r2SCAN meta-GGA gives an aluminum substitutional on germanium (next to 1 Ge and 3 Si) in triclinic GeSi₂ [P1̄] (on 1 of 8 sublattice sites) a unit cell dimension a of 3.893 Å, a unit-cell edge length b of 6.767 Å, a unit-cell parameter c of 10.34 Å, an average distance from the impurity site to the 4 nearest atoms of 2.429 Å and a change in average atomic volume of 0.633 %.